Compound & System & Functional & Remark & Result \\
\hline
monoclinic HfO2(001) sandwiched between TiN(111) electrodes & Ti atom (bonded to 1 H at 1.95 Å, 3 N at 2.03 to 2.10 Å and 1 O at 2.21 Å; bonded to the added H; in the electrode's outer plane) at interstitial H (0.9 Å outside the electrode's outer plane) in a stack & r²SCAN ΔSCF & atoms' shifts narrowly missed their lab check; one small model of the interface & core-level Ti 2p binding-energy shift (relative to the same atom without the defect) 0.02 eV \\
amorphous HfO2 sandwiched between Ti3AlC(001) electrodes & Ti atom (bonded to 1 O at 2.08 Å, 1 C at 2.10 Å and 4 Al at 2.73 to 3.08 Å; bonded to the added O; 1.8 Å into the electrode from the electrode's outer plane) at O on C's site (2.0 Å into the electrode from the electrode's outer plane) in a stack & r²SCAN ΔSCF & atoms' shifts narrowly missed their lab check; one small model of the interface; the stack's own moments are left out & core-level Ti 2p binding-energy shift (relative to the same atom without the defect) 0.07 eV \\
rutile TiO2 & Tc substituting for Ti (Tc(Ti)), charge +3, atom: Ti with 6 O at 1.83 to 2.14 Å, 3.6 Å from the defect & r²SCAN ΔSCF & such values missed their lab check, which had only other elements & core-level Ti 2p binding-energy shift (relative to the perfect crystal) -0.12 eV; initial-state part of the Ti 2p shift (relative to the perfect crystal) -0.18 eV; final-state (screening) part of the Ti 2p shift (relative to the perfect crystal) 0.06 eV \\